Computed values

formula	symmetry	method	result
ZrTaTe4	#12	r2SCAN+rVV10	mean Bader atomic volume of zirconium 14.8 Å³; mean Bader atomic volume of tantalum 16.2 Å³; mean Bader atomic volume of tellurium 35.6 Å³
FrCuF5	#71	r2SCAN	mean Bader atomic volume of francium 37.2 Å³; mean Bader atomic volume of copper 6.4 Å³; mean Bader atomic volume of fluorine 14.5 Å³
LiPuAs2	#6	r2SCAN	mean Bader atomic volume of lithium 3.5 Å³; mean Bader atomic volume of plutonium 21.5 Å³; mean Bader atomic volume of arsenic 28.3 Å³
V2Mn21C6	#1	r2SCAN	mean Bader atomic volume of vanadium 10.9 Å³; mean Bader atomic volume of manganese 10.8 Å³; mean Bader atomic volume of carbon 9.8 Å³
CeSi3N5	P212121	r2SCAN	mean Bader atomic volume of cerium 18.8 Å³; mean Bader atomic volume of silicon 3.1 Å³; mean Bader atomic volume of nitrogen 15.5 Å³
Ta2GaB	#194	r2SCAN	mean Bader atomic volume of tantalum 14.2 Å³; mean Bader atomic volume of gallium 19.2 Å³; mean Bader atomic volume of boron 11.7 Å³
AgTa2Se2S4	#12	r2SCAN+rVV10	mean Bader atomic volume of silver 19.2 Å³; mean Bader atomic volume of tantalum 12.2 Å³; mean Bader atomic volume of selenium 26.2 Å³; mean Bader atomic volume of sulfur 23.2 Å³
Ti5Al3	#65	r2SCAN	mean Bader atomic volume of titanium 14.0 Å³; mean Bader atomic volume of aluminum 20.3 Å³
Be4B6O12Se	I-43m	r2SCAN	mean Bader atomic volume of beryllium 1.6 Å³; mean Bader atomic volume of boron 1.1 Å³; mean Bader atomic volume of oxygen 11.8 Å³; mean Bader atomic volume of selenium 32.4 Å³
karrooite (MgTi2O5)	Cmcm	r2SCAN	mean Bader atomic volume of magnesium 4.7 Å³; mean Bader atomic volume of titanium 7.0 Å³; mean Bader atomic volume of oxygen 14.4 Å³
CsCa(N3)3·H2O	P-1	r2SCAN	mean Bader atomic volume of cesium 36.8 Å³; mean Bader atomic volume of calcium 12.3 Å³; mean Bader atomic volume of oxygen 18.9 Å³; mean Bader atomic volume of nitrogen 15.2 Å³; mean Bader atomic volume of hydrogen 2.0 Å³
K3Ba2PaO6	C2/m	r2SCAN	mean Bader atomic volume of potassium 20.8 Å³; mean Bader atomic volume of barium 25.1 Å³; mean Bader atomic volume of protactinium 16.1 Å³; mean Bader atomic volume of oxygen 17.6 Å³
FeVTe3	P21/m	r2SCAN+rVV10	mean Bader atomic volume of iron 13.6 Å³; mean Bader atomic volume of vanadium 11.4 Å³; mean Bader atomic volume of tellurium 34.8 Å³
Zr4InC2P	P-6m2	r2SCAN	mean Bader atomic volume of zirconium 13.6 Å³; mean Bader atomic volume of indium 30.0 Å³; mean Bader atomic volume of carbon 15.4 Å³; mean Bader atomic volume of phosphorus 21.9 Å³
K2Ce2InS6	C2/m	r2SCAN+rVV10	mean Bader atomic volume of potassium 22.0 Å³; mean Bader atomic volume of cerium 19.2 Å³; mean Bader atomic volume of indium 15.8 Å³; mean Bader atomic volume of sulfur 33.8 Å³
Ra6PuO8	#225	r2SCAN+U	mean Bader atomic volume of radium 29.8 Å³; mean Bader atomic volume of plutonium 16.6 Å³; mean Bader atomic volume of oxygen 18.1 Å³